1. dimer-reconstructed Si(100)-(2×1) surface with each dimer atom capped by one F, etch step (*Ge)2SiF2 + F2(g) → (*Ge)SiF3 + *GeF (F2 breaking the Si-Ge back bond; once the site has reacted with 1 F2; Ge in place of two of the site's Si neighbours), surface area of 1.18 nm² per cell: r2SCAN+rVV10 zero-point correction to the adsorption energy before reaction 0.02 eV, zero-point correction to the reaction energy (from the separated reactants to the product) 0.07 eV
2. (0001)-oriented Ru surface carrying 25% of a monolayer of O in hcp hollows with 2×2 ordering, reaction TiCl4 → TiCl3* + Cl* (dissociative adsorption), A = 1.01 nm² per surface cell: r2SCAN+rVV10 zero-point correction to the adsorption energy before reaction 0.01 eV, zero-point correction to the reaction energy (from the separated reactants to the product) 0.02 eV
3. amorphous-state AlOF, ligand transfer F* + Al(CH3)3 → CH3* + AlF(CH3)2, which hands CH3 to a top Al atom (originally bonded to 4 F and 2 O), surface area of 1.39 nm² per cell: r2SCAN+rVV10 (remark: one site of one small amorphous model; the starting site has a lower form) zero-point correction to the adsorption energy before reaction 0.01 eV, zero-point correction to the reaction energy (from the separated reactants to the separated products) 0.04 eV
4. H-covered (0001) face of 4H-SiC, reaction H(g) + H* → H2(g) (abstraction by a radical) at a surface Si atom, A = 0.98 nm² per surface cell: r2SCAN+rVV10 zero-point correction to the adsorption energy before reaction 0.00 eV, zero-point correction to the reaction energy (from the separated reactants to the separated products) 0.03 eV
5. strained Si0.5Ge0.5(001)-(2×1):H, lattice-matched in plane to Si (strain −2.0%), reaction BH3(g) + H* → BH2* + H2(g) (exchange with a surface group; the two bonds swap partners) at a surface Si atom, A = 2.36 nm² per surface cell: r2SCAN+rVV10 (remark: one random arrangement of the alloy) zero-point correction to the adsorption energy before reaction 0.12 eV
6. amorphous InGaZnO4 surface with 6.9 OH groups per square nanometer, reaction O-H* + SiHCl3 → O-SiHCl2* + HCl (first ligand exchange), in-plane supercell area of 1.16 nm²: r2SCAN+rVV10 (remark: includes a rearrangement of the surface; one patch of a glass that a learned potential made; other bonds change too) zero-point correction to the adsorption energy before reaction 0.03 eV
7. AlN (10-10) facet with one Al–NH2 bond per top Al and one N–H bond per top N, reaction N-AlMe(OiPr)* + N → N-Al(OiPr)(CH2)* + NH (hydrogen abstraction by a radical; following N-H* + AlMe2(OiPr) → N-AlMe(OiPr)* + CH4; the grafted Al is bonded to one N and one NH2 of the surface), in-plane supercell area of 0.93 nm²: r2SCAN+rVV10 (remark: no other adsorption site was searched) zero-point correction to the adsorption energy before reaction 0.02 eV
8. bare hexagonal La2O3(0001), reaction Hf(NMe2)4 → Hf(NMe2)3* + NMe2* (dissociative adsorption), A = 1.20 nm² per surface cell: r2SCAN+rVV10 zero-point correction to the adsorption energy before reaction 0.00 eV, zero-point correction to the reaction energy (from the separated reactants to the product) 0.00 eV
9. α-cristobalite SiO2(101) at a hydroxyl coverage of 4.9 nm⁻² (one OH per silanol Si), reaction O-InMe2* + O → O-InMe(CH2)* + OH (hydrogen abstraction by a radical; following O-H* + InMe3 → O-InMe2* + CH4; the grafted In is bonded to one O and one OH of the surface), in-plane supercell area of 1.63 nm²: r2SCAN+rVV10 (remark: no other adsorption site was searched) zero-point correction to the adsorption energy before reaction 0.03 eV
10. otherwise H-terminated Ge(110), reaction Ga(CH3)3(g) → Ga(CH3)2* + CH3* (dissociative adsorption) at two bonded surface atoms (bare Ge and bare Ge), A = 1.36 nm² per surface cell: r2SCAN+rVV10 zero-point correction to the adsorption energy before reaction 0.01 eV, zero-point correction to the reaction energy (from the separated reactants to the product) 0.05 eV
11. bare NiO(100), etch step CH3Cl(g) → CH3 (on 1 Ni) + Cl (on 1 Ni) (CH3Cl breaking its C-Cl bond), 1.38 nm² cell: r2SCAN+rVV10 (remark: no Hubbard U) zero-point correction to the adsorption energy before reaction 0.04 eV, zero-point correction to the reaction energy (from the separated reactants to the product) -0.01 eV
12. Mo(110) with a half-monolayer (2×1) array of O adatoms in 3-fold hollow positions, reaction WF6 → WF5* + F* (dissociative adsorption), A = 1.12 nm² per surface cell: r2SCAN+rVV10 zero-point correction to the adsorption energy before reaction 0.03 eV
13. α-AlF3(01-12) at its sixfold site, ligand transfer F* + HCl → Cl* + HF, which hands Cl to a top Al atom (originally bonded to 6 F), 1.92 nm² cell: r2SCAN+rVV10 zero-point correction to the adsorption energy before reaction 0.07 eV, zero-point correction to the reaction energy (from the separated reactants to the separated products) 0.04 eV
14. hydroxylated MgO (111) surface carrying 13.1 bridging OH per square nanometre, reaction OH* + CF3COOH → O2CCF3* + H2O (surface group's replacement), A = 0.91 nm² per surface cell: r2SCAN+rVV10 zero-point correction to the adsorption energy before reaction 0.01 eV, zero-point correction to the reaction energy (from the separated reactants to the separated products) -0.11 eV
15. hydroxylated monoclinic ZrO2(001) surface with a bridging OH density of 7.5 nm⁻², reaction O-HfCl3* + H2O → O-HfCl2(OH)* + HCl (co-reactant's ligand exchange; following O-H* + HfCl4 → O-HfCl3* + HCl; the grafted Hf is bonded to two O and one OH of the surface), A = 1.07 nm² per surface cell: r2SCAN+rVV10 zero-point correction to the adsorption energy before reaction 0.12 eV
16. hydroxylated monoclinic HfO2(-111) surface with terminal and bridging OH densities of 2.3 and 2.3 nm⁻², respectively, reaction O-H* + WF6 → O-WF5* + HF (first ligand exchange), A = 1.31 nm² per surface cell: r2SCAN+rVV10 (remark: other bonds change too) zero-point correction to the adsorption energy before reaction 0.10 eV, zero-point correction to the reaction energy (from the separated reactants to the separated products) -0.05 eV